Computed values

gaseous HfF4(NMe3), name: tetrafluoro(trimethylamine)hafnium by B2GP-PLYP-D3(BJ)//ωB97X-D3(BJ) (remark: not checked against measurements) -> vertical ionization potential 10.85 eV, adiabatic IP (cation fragments into a weakly bound complex) 8.81 eV
gaseous SnH3(SH), name: trihydrido(sulfanyl)tin by ωB97M-V//ωB97X-D3(BJ) (remark: not checked against measurements) -> vertical ionization potential 9.60 eV, adiabatic ionisation energy 9.25 eV, adiabatic electron affinity Eea 0.28 eV, anion vertical electron detachment energy (VEDE) 1.67 eV